r²SCAN with HSE06 band edges gives H_i in columbite-type ZnV2O6 a unpaired electrons (charge +1) of 0.00 and a unpaired electrons (charge 0) of 1.
r²SCAN with HSE06 band edges predicts that Ag_i in AgZnPO4 (#4) has a unpaired electrons (charge +1) of 0.00, a unpaired electrons (charge 0) of 1 and a unpaired electrons (charge -1) of 0.00.
r²SCAN with HSE06 band edges predicts that Zn_i in CaZnO2 (#33) has a unpaired electrons (charge +2) of 0.00, a unpaired electrons (charge +1) of 1 and a unpaired electrons (charge 0) of 0.00.
r²SCAN with HSE06 band edges gives O_Sb in Hf2Pd2AlSb (#122) (remark: further charges may be stable) a unpaired electrons (charge 0) of 1 and a unpaired electrons (charge -1) of 0.00.
r²SCAN+rVV10 with HSE06 band edges gives Cr_Sr in ordered SrSe0.2S0.8 (#12) (atomic position 4i: 0.2, 0, 0.8) a unpaired electrons (charge +1) of 3, a unpaired electrons (charge 0) of 4 and a unpaired electrons (charge -1) of 5.
r²SCAN with HSE06 band edges gives N_As in Ti2Rh2SbAs (#6) (position 1a, x/a = 0.25, y/b = 0, z/c = 0.24) a unpaired electrons (charge 0) of 0.00, a unpaired electrons (charge -1) of 1, a unpaired electrons (charge -3) of 1 and a unpaired electrons (charge -4) of 0.00.
r²SCAN with HSE06 band edges predicts that Si_i in K2NiF4-type Ca2SiO4 has a unpaired electrons (charge +4) of 0.00, a unpaired electrons (charge 0) of 0.00, a unpaired electrons (charge -1) of 1 and a unpaired electrons (charge -2) of 0.00.
r²SCAN with HSE06 band edges predicts that Cr_W in Y6WO12 (#148) (remark: further charges may be stable) has a unpaired electrons (charge +3) of 1, a unpaired electrons (charge +2) of 0.00, a unpaired electrons (charge 0) of 0.00, a unpaired electrons (charge -1) of 1, a unpaired electrons (charge -2) of 2 and a unpaired electrons (charge -3) of 3.
r²SCAN with HSE06 band edges predicts that Si_i in Ba2Si (#62) (remark: further charges may be stable) has a unpaired electrons (charge +2) of 0.00 and a unpaired electrons (charge +1) of 1.
r²SCAN with HSE06 band edges gives Nb_W in Cu2WO4 (#2) (atomic position 2i: 0.35, 0.64, 0.77) (remark: further charges may be stable) a unpaired electrons (charge 0) of 1 and a unpaired electrons (charge -1) of 0.00.
r²SCAN with HSE06 band edges gives V_Ge in ordered Sn0.875Ge0.125O2 (#71) a unpaired electrons (charge -4) of 0.00.
r²SCAN with HSE06 band edges predicts that V_Ti in PbTiO3 (#15) (4e site (0, 0.7, 0.25)) has a unpaired electrons (charge +2) of 0.00, a unpaired electrons (charge +1) of 1, a unpaired electrons (charge 0) of 2, a unpaired electrons (charge -1) of 1, a unpaired electrons (charge -2) of 0.00 and a unpaired electrons (charge -4) of 0.00.